Q: What does r²SCAN give for the (001) surface of PtSn4 [Ccce] (9.6 Å film)?
A: The γ_surf is 0.64 J/m^2.

Task: estimate the LDA result for the rhombohedral WTiC2 (10-10) surface [R-3m] (5.2 Å thick film).
Answer: γ_surf 3.77 J/m^2

Task: estimate the PBE+D3(BJ) result for the FeB-type LaSi (001) surface (11.9 Å thick film) (remark: doubtful: it includes the strain energy of another functional's geometry).
Answer: γ_surf 1.43 J/m^2

Measurements on TiC (Fm-3m) find a mean surface energy of 1.19 J/m² (polycrystal).
Q: What does PBE give for the rock-salt TiC (001) surface [Fm-3m] (10.7 Å thick film)?
A: The γ_surf is 1.64 J/m^2.

Experimentally, Fe (Im-3m) has a mean surface energy of 2 J/m².
Task: estimate the PBEsol result for the (111) surface of bcc Fe [Im-3m] (4.1 Å film) (remark: doubtful: it includes the strain energy of another functional's geometry).
Answer: γ_surf 2.99 J/m^2

Q: What does PBEsol give for the monoclinic MgCd2HgSe4 (010) surface [Cm] (10.7 Å thick film)?
A: The γ_surf is 0.34 J/m^2.

Q: What does r²SCAN give for the monoclinic TiW3 (100) surface [C2/m] (4.5 Å thick film)?
A: The γ_surf is 3.18 J/m^2.

Q: What does LDA give for the orthorhombic FePt2Ni (110) surface [Pmmm] (8.6 Å thick film) (remark: doubtful: it includes the strain energy of another functional's geometry)?
A: The γ_surf is 2.24 J/m^2.

Q: What does PBE+D3(BJ) give for the orthorhombic CdSb2 (100) surface [Pna21] (22.7 Å thick film) (remark: doubtful: it includes the strain energy of another functional's geometry)?
A: The γ_surf is 0.40 J/m^2.

As measured, TiO2 (brookite, Pbca) has a mean surface energy of 1 J/m² (calorimetry).
Task: estimate the PBE result for the brookite TiO2 (010) surface (9.3 Å thick film).
Answer: γ_surf 0.80 J/m^2

Task: estimate the MACE-MPA-0 (machine-learned potential) result for the hexagonal CoAg (11-20) surface [P-6m2] (4.1 Å thick film).
Answer: γ_surf 1.12 J/m^2

Task: estimate the PBE result for the (110) surface of TiMg [Pm-3m] (7.1 Å film) (remark: doubtful: it includes the strain energy of another functional's geometry).
Answer: γ_surf 1.54 J/m^2

Q: What does SevenNet-l3i5 (machine-learned potential) give for the monoclinic AlPO4 (001) surface [P21] (4.5 Å thick film)?
A: The γ_surf is 0.45 J/m^2.

Task: estimate the PW91 result for the (10-10) surface of RbC8 [P6/mmm] (8.5 Å film) (remark: doubtful: it includes the strain energy of another functional's geometry).
Answer: γ_surf 2.63 J/m^2

Q: What does MACE-MPA-0+D3(BJ) (machine-learned potential) give for the (100) surface of Sr2ZrTiO6 [I4/m] (5.7 Å film)?
A: The γ_surf is 1.11 J/m^2.

Q: What does SevenNet-0 (machine-learned potential) give for the tetragonal CrSi2 (110) surface [I4/mmm] (10.9 Å thick film)?
A: The γ_surf is 1.62 J/m^2.